DFT results

low-density amorphous InGaZnO<sub>4</sub> (5.24 g/cm³), In atom (neighbours O at 2.02, 2.07, 2.11, 2.13 and 2.39 Å; nearest metal Ga at 3.01 Å; 4.32 Å from the defect) at an O vacancy (charge +1; the missing O was bonded to 1 In, 1 Ga and 1 Zn; nearest metals Ga at 1.7 Å, In at 2.2 Å, Zn at 3.0 Å, Zn at 3.4 Å and Zn at 3.8 Å) / DFT-r2SCAN (remark: a learned potential made the glass; this form is never the stable one in HSE06) / s-projected atomic spin population (PAW sphere): 0.001 electrons / p-electron spin moment of the atom within its PAW sphere: 0.000 electrons / net spin of d character in the atom's projector augmented-wave sphere: 0.000 electrons